Calculated properties

r2SCAN+rVV10 predicts that C6H9BrN2Se2 (space group No. 15) (lattice fixed to that of C6H9BrN2S2) (remark: doubtful) has a hole effective mass (harmonic mean over directions) of 2.623 mₑ.
HSE06 gives C5FeSe5 (space group No. 15) (remark: doubtful: it includes the strain energy of another functional's geometry) a formation energy of 1.13 eV atom⁻¹.
r2SCAN predicts that intermetallic Mn5Fe2Co7 (space group No. 123) has a V/N of 11.5 Å³ per atom.
r2SCAN predicts that the potassium gold copper selenide K2AuCuSe2 (space group No. 12) (+0.75% biaxial strain parallel to (010)) has a strain energy of 0.511 meV per atom and an avg. in-plane stress (+ = tension) of 0.429 GPa.
PBEsol gives Ga3InN3Sb (space group No. 8) (+1.2% biaxial strain parallel to (001)) an avg. in-plane stress (+ = tension) of 0.996 GPa.
TASK gives the cadmium mercury oxide Cd5HgO6 (space group No. 12) (remark: doubtful: so small a gap may close between the k-points) a median ħω of optical transitions of 6.138 eV.
rVV10 gives NbPtS3Se (space group No. 156) a stiffness matrix element C33 of 42.84 GPa, a stiffness matrix element C44 of 17.20 GPa and a Hill-averaged Poisson ratio of 0.248.
HSE06+BSE predicts that Nb2O5 (space group C2/m) has a lowest bright exciton energy of 3.604 eV and a 589 nm refractive index with excitonic contributions included of 2.207. Measurements on Nb2O5 (B, C2/c) find a refractive index of 2.64 (at 632.8 nm).
HSE06 predicts that intermetallic Ru2PtNiAl4 (space group No. 99) (lattice fixed to that of Ru2CoNiAl4) has a calculated band-gap energy of 0.00 eV.
r2SCAN gives Cd3Mg2S3Se2 (space group No. 44) (ε = +1% along [001], all other strain components zero) a strain energy of 0.378 meV per atom and a σ_uniaxial (tensile > 0) of 0.661 GPa.
PBEsol+DMFT predicts that the titanium vanadium chromium nitride TiV2CrN4 (space group No. 10) has a largest lasting magnetic moment of any d shell in the paramagnetic regime of 2.239 Bohr magnetons and a largest instantaneous d-shell magnetic moment of 2.643 Bohr magnetons.
r2SCAN+D4 gives C2Cl4N3P (space group No. 63) ((010) biaxial strain, ε_∥ = +1.5%, ε_⊥ = 0) a strain energy of 0.554 meV per atom and an avg. in-plane stress (+ = tension) of 0.285 GPa.
HSE06 predicts that In2Al4As3P3 (space group P3m1) (-1.5% biaxial strain in the (0001) plane) has a V/N of 22.8 Å³ per atom.
MS-B86bl predicts that AgFLaSb (space group No. 129) ([001] axis strained uniaxially by -2%) has a near-Fermi-level density of states (DOS, window half-width ≈ 0.2 eV) of 0.032 states/eV per atom.
r2SCAN+D3(BJ)-ATM gives the hafnium niobium telluride Hf2Nb3Te4 (space group No. 8) a near-Fermi-level density of states (DOS, window half-width ≈ 0.2 eV) of 0.392 states/eV per atom.
PBEsol predicts that MnMo (space group P4/nmm) (remark: not the ground state) has a formation energy of 0.12 eV atom⁻¹.